Simulation summary

[HSE06] polar o-phase HfO2 (Pca21, No. 29) with S at an anion-site fraction of 6.25%, Hf32O60S4 supercell, zero stress (remark: not checked against measurements): bulk modulus (Voigt–Reuss–Hill average) = 203 GPa, modulus of rigidity (Hill average) = 97 GPa
[r2SCAN+rVV10] Ca-doped monoclinic Hf0.75Zr0.25O2 (P21/c) with Ca on 6.25% of cation sites and charge-compensating vacancies on 3.12% of O sites, stress-free, Hf23Zr7Ca2O62 SQS supercell, one configuration (remark: not checked against measurements): bulk modulus (Voigt–Reuss–Hill average) = 184 GPa, modulus of rigidity (Hill average) = 93 GPa
[LDA] orthorhombic Pca2_1 ZrO2 with Y and Gd on 3.12% and 3.12% of the cation sites and compensating V_O on 1.56% of the O sites, stress-free, Zr30YGdO63 SQS supercell, one configuration (remark: not checked against measurements): bulk modulus (Voigt–Reuss–Hill average) = 218 GPa, modulus of rigidity (Hill average) = 100 GPa
[r2SCAN+rVV10] tetragonal P42/nmc phase of ZrO2 with Sr on 3.12% of the cation sublattice, 1.56% of O sites vacant for charge compensation and a further 3.12% vacant without compensation, stress-free, Zr31SrO61 SQS supercell, one configuration (remark: not checked against measurements): bulk modulus (Voigt–Reuss–Hill average) = 161 GPa, modulus of rigidity (Hill average) = 55 GPa
[HSE06] polar Pca2₁ phase of HfO2 with 6.25 cat.% Y and 3.12 cat.% Mo, stress-free, Hf29Y2MoO64 SQS supercell, one configuration (remark: not checked against measurements): bulk modulus (Voigt–Reuss–Hill average) = 194 GPa, modulus of rigidity (Hill average) = 109 GPa
[PBEsol] polar Pca2₁ phase of HfO2 with 6.25 cat.% Ca and 6.25 cat.% W, stress-free, Hf28Ca2W2O64 SQS supercell, one configuration (remark: not checked against measurements): bulk modulus (Voigt–Reuss–Hill average) = 202 GPa, modulus of rigidity (Hill average) = 104 GPa
[r2SCAN+rVV10] m-Hf0.5Zr0.5O2 (space group P21/c) with substitutional Y at 12.5% of cation sites and F at 6.25% of anion sites, stress-free, Hf14Zr14Y4O60F4 SQS supercell, one configuration (remark: not checked against measurements): bulk modulus (Voigt–Reuss–Hill average) = 181 GPa, modulus of rigidity (Hill average) = 89 GPa
[PBEsol] Hf0.5Zr0.5O2 (polar orthorhombic, Pca2_1) with Sr on 3.12% of cation sites and O-site vacancies of which 1.56% of O sites are compensating and 3.12% uncompensated, stress-free, Zr16Hf15SrO61 SQS supercell, one configuration (remark: not checked against measurements): bulk modulus (Voigt–Reuss–Hill average) = 200 GPa, modulus of rigidity (Hill average) = 97 GPa
[LDA] polar orthorhombic (Pca21) ZrO2 with Eu on 12.5% of the cation sites and compensating vacancies on 3.12% of the O sites, stress-free, Zr28Eu4O62 SQS supercell, one configuration (remark: not checked against measurements; a more distorted form of the stress-free polar phase is lower): bulk modulus (Voigt–Reuss–Hill average) = 205 GPa, modulus of rigidity (Hill average) = 82 GPa
[r2SCAN+rVV10] polar orthorhombic (Pca21) HfO2 with Tb on 6.25% of the cation sites and compensating vacancies on 1.56% of the O sites, stress-free, Hf30Tb2O63 SQS supercell, one configuration (remark: not checked against measurements): bulk modulus (Voigt–Reuss–Hill average) = 218 GPa, modulus of rigidity (Hill average) = 110 GPa
[PBEsol] polar orthorhombic (Pca21) Hf0.5Zr0.5O2 with Tm on 12.5% of the cation sites and compensating vacancies on 3.12% of the O sites, stress-free, Hf14Zr14Tm4O62 SQS supercell, one configuration (remark: not checked against measurements): bulk modulus (Voigt–Reuss–Hill average) = 204 GPa, modulus of rigidity (Hill average) = 86 GPa
[HSE06] HfO2 (polar orthorhombic, Pca2_1) with Sr on 3.12% of cation sites and O-site vacancies of which 1.56% of O sites are compensating and 1.56% uncompensated, stress-free, Hf31SrO62 SQS supercell, one configuration (remark: not checked against measurements): bulk modulus (Voigt–Reuss–Hill average) = 206 GPa, modulus of rigidity (Hill average) = 108 GPa
[PBEsol] polar Pca2₁ phase of HfO2 with 3.12 cat.% Ca and 6.25 cat.% Ta, stress-free, Hf29Ta2CaO64 SQS supercell, one configuration (remark: not checked against measurements): bulk modulus (Voigt–Reuss–Hill average) = 215 GPa, modulus of rigidity (Hill average) = 111 GPa
[r2SCAN+rVV10] monoclinic (P21/c) HfO2 with Si on 6.25% of the cation sites and Sn on 6.25% of the cation sites, stress-free, one quasi-random Hf28Si2Sn2O64 cell (remark: not checked against measurements): bulk modulus (Voigt–Reuss–Hill average) = 209 GPa, modulus of rigidity (Hill average) = 89 GPa